Ga5P2As3 (R3m, rhombohedral) | DFT (PBEsol) | formation energy: -0.34 eV/atom
BaSrCd4Sb4 (P2/m, monoclinic) | DFT-LDA (remark: doubtful: it includes the strain energy of another functional's geometry) | formation energy: -0.48 eV/atom
SbGa2As3 (P3m1, trigonal) | DFT (PBEsol) | formation energy: -0.02 eV/atom
MgZnSc4O8 (F-43m) | DFT (PBE) | formation energy: -3.10 eV/atom
IrCo2Ni (P3m1, trigonal) | DFT (PBE) | formation energy: 0.06 eV/atom
WMo7N8 (P3m1) | r2SCAN+SOC | formation energy: -0.48 eV/atom
CdSnO2 (P4mm, tetragonal) | DFT-LDA (remark: doubtful: it includes the strain energy of another functional's geometry) | formation energy: -1.17 eV/atom
Cd2SSe (P3m1, trigonal) | PBEsol+D3(BJ) | formation energy: -0.56 eV/atom
Cr4Sb2O9 (Pbam, orthorhombic) | PBE+U | formation energy: -2.02 eV/atom
SnC7 (P-43m) | DFT (PBEsol) | formation energy: 1.30 eV/atom
Sn5STe4 (I4/mmm) | DFT (PBE) | formation energy: -0.28 eV/atom
Ge5Si2C3 (Cm, monoclinic) | DFT (PBEsol) | formation energy: 0.53 eV/atom
Mg4Zn3O7 (R-3m, rhombohedral) | SevenNet-0 (machine-learned potential) | formation energy: -2.13 eV/atom
MgZnO2 (Cm, monoclinic) | DFT (PBE) | formation energy: -2.06 eV/atom
Hf3Ti2N5 (R-3m, rhombohedral) | DFT (PBEsol) | formation energy: -1.95 eV/atom
TaWS3Te (P3m1) | DFT (PBE) (remark: doubtful: it includes the strain energy of another functional's geometry) | formation energy: -0.73 eV/atom